Computed values

hydroxylated α-cristobalite SiO$_{2}$(101) (single silanols, 4.9 OH/nm²), band of the Si-O stretch of O bonded to Ge and Si (mixed with the bend of OH bonded to Ge; Ge-O stretch of O bonded to Ge and Si; 2 modes per cell) at the reacting site before the step Ge-O-H* + HfCl4 → Ge-O-HfCl3* + HCl (earlier: GeCl4 binds at O-H and loses Cl as HCl, then H2O replaces the grafted group's Cl with OH, releasing HCl (three times)), A$_{cell}$ = 1.6 nm² by rev-vdW-DF2 -> mean length of the stretching bonds 1.614 Å